diffusion of the Si self-interstitial along the Σ9 (221)[1-10] symmetric tilt grain boundary in fluorite CoSi2
functional: DFT-r2SCAN
remark: not checked against measurements; the defect's lowest form includes an antisite, and might come apart
segregation energy from the same defect in bulk CoSi2 (negative if bound): -0.42 eV